Calculated properties

* (001)Si/SiO2 structure (model no. 4), Si atom (bonded to 4 O at 1.56 to 1.76 Å; 2.5 Å from the defect's centre; 5.6 Å into the amorphous SiO2 from the interface) at a Si dangling bond (backed by three O) (charge +1; 4.3 Å into the amorphous SiO2 from the interface) in a stack: HSE (remark: one small model of the interface) Si IAO charge (ground state) 1.84 e